Simulation summary

Q: What does TPSS give for CsKAs3 (Fmmm) (remark: doubtful: it includes the strain energy of another functional's geometry)?
A: The E_f is -0.46 eV/atom.

Task: estimate the PET-OMat-S (machine-learned potential) result for SrY4Ag5 (P4/mmm).
Answer: E_f -0.33 eV/atom

Task: estimate the SevenNet-l3i5 (machine-learned potential) result for Zr3Pd2Cu (Cmmm, orthorhombic) (remark: doubtful: it relaxed to a cell whose proportions differ from the given one's by over 8%).
Answer: E_f -0.43 eV/atom

Q: What does DFT (r2SCAN) give for HfZrO4 (I41/amd, tetragonal)?
A: The E_f is -3.80 eV/atom.

Task: estimate the DFT-LDA result for Na2Cu2CrTe4 (C2/m, monoclinic) (remark: doubtful: it includes the strain energy of another functional's geometry).
Answer: E_f -0.28 eV/atom

Q: What does PET-OMat-S (machine-learned potential) give for In6GaAs6Sb (R3m, rhombohedral)?
A: The E_f is -0.20 eV/atom.

Task: estimate the DFT (PBEsol) result for B2Al3NP4 (R3m, rhombohedral).
Answer: E_f -0.39 eV/atom

Q: What does vdW-DF give for VSn2PtS8 (P-3m1, trigonal) (FM ordering) (remark: doubtful: it includes the strain energy of another functional's geometry)?
A: The E_f is -0.62 eV/atom.